Simulation summary

AsPSnZn (R3m) by r2SCAN (remark: may be too low, without LO-TO splitting) => upper limit of the phonon spectrum 347 1/cm
Fe$_{2}$NbO$_{9}$Sr$_{3}$ (P-3m1) by r²SCAN+U (remark: has imaginary modes; may be too low, without LO-TO splitting) => upper limit of the phonon spectrum 835 1/cm
Al$_{8}$CaMn$_{4}$ (I4/mmm) by r2SCAN => upper limit of the phonon spectrum 395 1/cm, mean phonon frequency 231 1/cm, θ$_{D}$ (from mean phonon frequency) 442 K, largest gap in the phonon spectrum 0 1/cm, zero-point energy (ZPE) 42.9 meV/atom, c$_{V}$(298 K) 0.611 J/g·K
FeGeOS (Pca21) by r2SCAN => upper limit of the phonon spectrum 658 1/cm, highest longitudinal-optic mode frequency at the Brillouin zone centre 655 1/cm, mean phonon frequency 230 1/cm, θ$_{D}$ (from mean phonon frequency) 442 K, largest gap in the phonon spectrum 65 1/cm, zero-point energy (ZPE) 42.9 meV/atom
ZnS2O7 (P-1) by r2SCAN => upper limit of the phonon spectrum 1361 1/cm, highest longitudinal-optic mode frequency at the Brillouin zone centre 1361 1/cm, mean phonon frequency 518 1/cm, θ$_{D}$ (from mean phonon frequency) 993 K, largest gap in the phonon spectrum 223 1/cm, zero-point energy (ZPE) 96.2 meV/atom
Bi$_{2}$F$_{11}$Zr (Ibam) by r2SCAN (remark: has imaginary modes; may be too low, without LO-TO splitting) => upper limit of the phonon spectrum 574 1/cm
O$_{3}$Sr$_{2}$Zn (Pnma) by r2SCAN => upper limit of the phonon spectrum 551 1/cm, highest longitudinal-optic mode frequency at the Brillouin zone centre 551 1/cm, mean phonon frequency 258 1/cm, θ$_{D}$ (from mean phonon frequency) 494 K, largest gap in the phonon spectrum 7 1/cm, zero-point energy (ZPE) 47.9 meV/atom
Ba6Sc2W3O18 (R-3m) by r2SCAN => upper limit of the phonon spectrum 864 1/cm, highest longitudinal-optic mode frequency at the Brillouin zone centre 864 1/cm, mean phonon frequency 315 1/cm, θ$_{D}$ (from mean phonon frequency) 604 K, largest gap in the phonon spectrum 27 1/cm, zero-point energy (ZPE) 58.5 meV/atom
CaSeSrTe (R3m) by r²SCAN+rVV10 => upper limit of the phonon spectrum 235 1/cm, highest longitudinal-optic mode frequency at the Brillouin zone centre 235 1/cm, mean phonon frequency 123 1/cm, θ$_{D}$ (from mean phonon frequency) 236 K, largest gap in the phonon spectrum 0 1/cm, zero-point energy (ZPE) 22.9 meV/atom
inverse spinel In$_{2}$MgO$_{4}$ (P4$_{1}$22) by r2SCAN => upper limit of the phonon spectrum 672 1/cm, highest longitudinal-optic mode frequency at the Brillouin zone centre 669 1/cm, mean phonon frequency 346 1/cm, θ$_{D}$ (from mean phonon frequency) 663 K, largest gap in the phonon spectrum 23 1/cm, zero-point energy (ZPE) 64.3 meV/atom
MgO$_{6}$Ru$_{2}$ (P4$_{2}$/mnm) by r2SCAN (remark: may be too low, without LO-TO splitting) => upper limit of the phonon spectrum 768 1/cm
GaO$_{4}$V (I-4) by r2SCAN => upper limit of the phonon spectrum 1025 1/cm, highest longitudinal-optic mode frequency at the Brillouin zone centre 1010 1/cm
BiF$_{6}$Y (Fm-3m) by r2SCAN => upper limit of the phonon spectrum 572 1/cm, mean phonon frequency 195 1/cm, θ$_{D}$ (from mean phonon frequency) 374 K, largest gap in the phonon spectrum 87 1/cm, zero-point energy (ZPE) 36.3 meV/atom, c$_{V}$(298 K) 0.437 J/g·K
SbSe$_{3}$Y (P2$_{1}$/m) by r²SCAN+rVV10 => upper limit of the phonon spectrum 230 1/cm, highest longitudinal-optic mode frequency at the Brillouin zone centre 230 1/cm, mean phonon frequency 127 1/cm, θ$_{D}$ (from mean phonon frequency) 244 K, largest gap in the phonon spectrum 0 1/cm, zero-point energy (ZPE) 23.7 meV/atom
In$_{2}$NiO$_{6}$Sn (R3) by r²SCAN+U => upper limit of the phonon spectrum 655 1/cm, highest longitudinal-optic mode frequency at the Brillouin zone centre 647 1/cm, mean phonon frequency 343 1/cm, θ$_{D}$ (from mean phonon frequency) 657 K, largest gap in the phonon spectrum 16 1/cm, zero-point energy (ZPE) 63.7 meV/atom
CdAl4As4S (R3m) by r2SCAN => upper limit of the phonon spectrum 474 1/cm, highest longitudinal-optic mode frequency at the Brillouin zone centre 474 1/cm, mean phonon frequency 227 1/cm, θ$_{D}$ (from mean phonon frequency) 436 K, largest gap in the phonon spectrum 47 1/cm, zero-point energy (ZPE) 42.3 meV/atom
RbReO4 (I41/a) by r2SCAN => upper limit of the phonon spectrum 1001 1/cm, mean phonon frequency 347 1/cm, θ$_{D}$ (from mean phonon frequency) 665 K, largest gap in the phonon spectrum 548 1/cm, zero-point energy (ZPE) 64.5 meV/atom, c$_{V}$(298 K) 0.341 J/g·K
M′-NdO$_{4}$Ta by r2SCAN => upper limit of the phonon spectrum 827 1/cm, highest longitudinal-optic mode frequency at the Brillouin zone centre 827 1/cm, mean phonon frequency 354 1/cm, θ$_{D}$ (from mean phonon frequency) 679 K, largest gap in the phonon spectrum 0 1/cm, zero-point energy (ZPE) 65.8 meV/atom
As$_{2}$P$_{6}$Sr$_{5}$ (C2/m) by r²SCAN+rVV10 => upper limit of the phonon spectrum 461 1/cm, highest longitudinal-optic mode frequency at the Brillouin zone centre 461 1/cm, mean phonon frequency 190 1/cm, θ$_{D}$ (from mean phonon frequency) 365 K, largest gap in the phonon spectrum 51 1/cm, zero-point energy (ZPE) 35.4 meV/atom
thiospinel CoRh2S4 (Fd-3m) by r2SCAN => upper limit of the phonon spectrum 381 1/cm, mean phonon frequency 252 1/cm, θ$_{D}$ (from mean phonon frequency) 483 K, largest gap in the phonon spectrum 14 1/cm, zero-point energy (ZPE) 46.9 meV/atom, c$_{V}$(298 K) 0.389 J/g·K
ahlfeldite (NiSeO$_{3}$·2H$_{2}$O) by r²SCAN+U => upper limit of the phonon spectrum 3614 1/cm, highest longitudinal-optic mode frequency at the Brillouin zone centre 3614 1/cm, mean phonon frequency 855 1/cm, θ$_{D}$ (from mean phonon frequency) 1640 K, largest gap in the phonon spectrum 1473 1/cm, zero-point energy (ZPE) 159.0 meV/atom
Cu2MgSiSe4 (Pmn21) by r2SCAN => upper limit of the phonon spectrum 436 1/cm, highest longitudinal-optic mode frequency at the Brillouin zone centre 433 1/cm, mean phonon frequency 181 1/cm, θ$_{D}$ (from mean phonon frequency) 347 K, largest gap in the phonon spectrum 93 1/cm, zero-point energy (ZPE) 33.7 meV/atom
YAg3F7 (Cm) by r2SCAN (remark: has imaginary modes; may be too low, without LO-TO splitting) => upper limit of the phonon spectrum 454 1/cm
Ag$_{2}$GeO$_{3}$ (Cmc2$_{1}$) by r2SCAN => upper limit of the phonon spectrum 808 1/cm, highest longitudinal-optic mode frequency at the Brillouin zone centre 808 1/cm, mean phonon frequency 289 1/cm, θ$_{D}$ (from mean phonon frequency) 555 K, largest gap in the phonon spectrum 174 1/cm, zero-point energy (ZPE) 53.8 meV/atom